[r2SCAN] Ag2NiPd [Pmmm, no. 47], -0.8% biaxial strain in the (010) plane: total magnetic moment per atom = 0.20 μ_B/atom
[LDA] Ir3Fe [Pm-3m, no. 221] (remark: not the ground state): total magnetic moment per atom = 0.35 μ_B/atom
[PBEsol] Cu3Au-type Pd3Mn: total magnetic moment per atom = 1.14 μ_B/atom
[PBEsol] FeNiB [Ima2], +2.4% uniaxial strain along [010], other dimensions held: total magnetic moment per atom = 0.73 μ_B/atom
[PBE+U] SrB2MnO6 [R-3, no. 148]: total magnetic moment per atom = 0.30 μ_B/atom
[RPBE] NbCrSe2 [P-6m2], -2% biaxial strain in the (10-10) plane (remark: not the ground state): total magnetic moment per atom = 1.05 μ_B/atom
[revTPSS] NiCeSrO4 [I4mm, no. 107]: total magnetic moment per atom = 0.26 μ_B/atom
[PBE] manganese tetraphosphide [I4/mmm, no. 139], started as I4/mmm (remark: not the ground state): total magnetic moment per atom = 0.31 μ_B/atom